{"compound": "β-Si3N4(0001) with 6.0 NH2 and 6.0 NH per nm²", "system": "Hf atom (in C13H17HfO; bonded to O and 10 C, and to N of the surface) of the adsorbed product of the step N-H* + Hf(MeCp)2Me(OMe) → N-Hf(MeCp)2(OMe)* + CH4, coverage 0.67 per nm²", "method": "r2SCAN+rVV10", "remark": "the product may have lower forms", "d(Hf–O) [Å]": 1.96, "shortest Hf-C bond distance [Å]": 2.50, "longest Hf-C bond distance [Å]": 2.63, "d(Hf–N_surf) [Å]": 2.08, "perpendicular height above the outermost heavy atom of the adsorbate-free substrate [Å]": 2.2}